| Formula | Method | Theoretical lowest direct bandgap [eV] |
|---|---|---|
| zinc aluminate spinel | PBEsol | 3.967 |